Calculated properties

Q: What does r2SCAN give for BaSr3Zn2 (P4mm) (+1% uniaxial strain along [001])?
A: The a-axis lattice constant is 3.990 Å, the cell length c is 14.75 Å, the mass density is 3.755 g/cc, the average distance from each atom to its closest neighbor is 3.388 Å, the d_min(Sr–first shell) is 3.352 Å and the distance from strontium to the furthest atom in its first coordination sphere is 4.465 Å.

Task: estimate the r2SCAN result for In3Ga2P2Sb3 (R3m) (uniaxially strained by +0.5% along [0001]).
Answer: a-axis lattice constant 4.327 Å, cell length c 53.67 Å, mass density 5.217 g/cc, average distance from each atom to its closest neighbor 2.618 Å, d_min(Sb–first shell) 2.645 Å and distance from antimony to the furthest atom in its first coordination sphere 2.829 Å

Task: estimate the r²SCAN+D3(BJ) result for Ta6Te3S (Amm2) (uniaxially strained by -1% along [010]).
Answer: a-axis lattice constant 4.832 Å, lattice parameter b 4.777 Å, cell length c 18.44 Å, mass density 11.71 g/cc, average distance from each atom to its closest neighbor 2.736 Å and d_min(S–first shell) 2.564 Å

Task: estimate the r2SCAN result for TaV2MoO6 (R3) (at 5 GPa) (remark: doubtful).
Answer: a-axis lattice constant 5.043 Å, cell length c 14.63 Å, mass density 7.342 g/cc and average distance from each atom to its closest neighbor 2.013 Å

Q: What does r2SCAN give for KBiSe2 (R3m) (under an applied pressure of 6 GPa)?
A: The a-axis lattice constant is 4.084 Å, the cell length c is 22.56 Å, the mass density is 6.209 g/cc, the average distance from each atom to its closest neighbor is 2.952 Å, the d_min(Se–first shell) is 2.893 Å and the distance from selenium to the furthest atom in its first coordination sphere is 3.163 Å.

Q: What does r²SCAN+rVV10 give for Hf2Pt2Se7Te (P3m1) (under an applied pressure of 4 GPa)?
A: The a-axis lattice constant is 3.737 Å, the cell length c is 21.83 Å, the mass density is 8.979 g/cc, the average distance from each atom to its closest neighbor is 2.592 Å, the d_min(Se–first shell) is 2.500 Å and the distance from selenium to the furthest atom in its first coordination sphere is 2.660 Å.

Task: estimate the r2SCAN result for ScNb2Mn3 (P4/mmm) (at 4 GPa) (remark: doubtful: the cells may be in different spin or electronic states, so their differences needn't come from the stated change).
Answer: a-axis lattice constant 3.213 Å, cell length c 9.552 Å, mass density 6.660 g/cc, average distance from each atom to its closest neighbor 2.698 Å, d_min(Nb–first shell) 2.613 Å and distance from niobium to the furthest atom in its first coordination sphere 2.755 Å

Task: estimate the r2SCAN result for Pt8NiPd (P4/m).
Answer: a-axis lattice constant 6.172 Å, cell length c 3.902 Å, mass density 19.28 g/cc, average distance from each atom to its closest neighbor 2.710 Å, d_min(Pt–first shell) 2.686 Å and distance from platinum to the furthest atom in its first coordination sphere 2.822 Å